[HISS] intermetallic V3Mo2 in R-3m, (11-20) slab, film thickness 6.3 Å (remark: doubtful: it includes the strain energy of another functional's geometry): surface energy = 3.28 J/m^2
[GGA-PBEsol] chromium aluminum gallium germanide Cr12AlGaGe2 in Fm-3: atomic volume = 11.6 Å³ per atom
[r2SCAN+D3(BJ)-ATM] La4CSe3 in P2/c, neutral Se-on-C antisite, 32-atom cell: D(E) averaged from about 0.4 eV below to about 0.4 eV above E_F = 0.415 states/eV per atom
[DFT-LDA] calcium manganese iodide Ca2MnI6 in P-31m, nanosheet, 1L: ionisation energy = 6.03 eV